[DD-r2SCAN + one-dimensional multiphonon theory with HSE06 coupling] zinc-blende GaAs (F-43m), Pd on Ga's site, net spin 3 μB at charge 0 and 2 μB at charge -1 (remark: the spin is unsure; from an extrapolated curve; other routes probably dominate; such values missed their lab check badly, and real capture can be far faster): direct non-radiative multiphonon capture cross-section for electrons at room temperature, defect initially in charge state 0 = 1.7e-24 cm², hole trapping cross-section at room temperature, direct multiphonon mechanism, trap charge -1 before capture = 3.1e-19 cm²
[r²SCAN] Ti2AlN (P63/mmc), F migration by the interstitial mechanism, at the highest saddle for diffusion within the (001) plane, F next to 3 Al and 1 Ti: shortest fluorine-aluminum distance = 1.95 Å, shortest fluorine-titanium distance = 2.07 Å, distance from F to the nearest ideal Al lattice site = 1.68 Å, fluorine hopping distance = 1.97 Å
[DD-RSH-CAM] wurtzite AlN (P63mc, #186), Ta interstitial (remark: a lower state may be missing; a charge may not be stable; this method missed its lab check): lowest stable charge state = -2 e
[r2SCAN molecular dynamics] hydroxylated monoclinic HfO2(-111), with 2.3 terminal OH and 2.3 bridging OH per nm², then modified (OH replaced by Cl: 0.8 per nm²), recoil ejection of Hf from the surface, kick along the outward normal to the Hf atom, which has 6 Hf-O and 1 Hf-Cl bonds to the surface and lies 1.91 Å below the highest atom, 1.31 nm² cell at 0 K (remark: not checked against measurements): estimated outward kinetic energy of the ejected HfClO(OH) after a recoil of 23.75 eV = 1.69 eV, estimated outward kinetic energy of the ejected HfClO(OH) after a recoil of 35.21 eV = 12.19 eV
[optB88-vdW//rev-vdW-DF2] SiH3Cl* → SiH3* + Cl* on the Si-terminated CoSi2(111) surface with 1.3 iPr-amd/nm² preadsorbed, 1.49 nm² cell, iPr-amd: N,N'-diisopropylacetamidinate (remark: the same calculation in rev-vdW-DF2 missed its lab check on clean surfaces' barriers): activation barrier relative to the adsorbed reactant = 0.92 eV, ETS − E(separately adsorbed products) = 1.48 eV, ETS − E(gas-phase reactant) = 0.43 eV
[LAK on r2SCAN geometries] amorphous In-Ga-Zn-O (In:Ga:Zn = 10:1:1), H atom (neighbours Ga at 1.63 Å (which has 3 O), Zn at 1.88 Å (4 O); nearest O at 2.70 and 2.73 Å) at an O vacancy holding one H (charge +1; as H on metal; the missing O was bonded to 2 Ga and 1 Zn; nearest metals Ga at 1.8 Å, Zn at 1.9 Å, Ga at 2.8 Å, Ga at 3.2 Å and In at 3.5 Å) (remark: such values missed their lab check, which had only other elements; a learned potential made the glass): ²H quadrupole coupling C_Q (eQV_zz/h) = 0.069 MHz, electric-field-gradient (EFG) asymmetry η = 0.18
[HSE06] wurtzite GaN (P63mc), Fe on Ga's site next to Mg on Ga's site, in its lowest form at each charge (remark: not checked against measurements): lowest eigenvalue of the elastic dipole tensor in charge state 0 (positive for lattice expansion) = -0.2 eV, intermediate eigenvalue of the elastic dipole tensor in charge state 0 (positive for lattice expansion) = 4.8 eV, maximum eigenvalue of the elastic dipole tensor Pij for q = 0 (positive = expansive) = 6.0 eV
[LDA] Hf0.5Zr0.5O2:Zn,W (3.12 and 3.12 cat%, respectively) in the monoclinic P21/c phase, stress-free, one quasi-random Hf15Zr15ZnWO64 cell: mean static dielectric constant at fixed strain = 19.3, lowest principal static κ at fixed strain = 15.9, intermediate principal clamped static permittivity ε^S = 20.1, greatest principal value of the static relative permittivity tensor at zero strain change = 21.9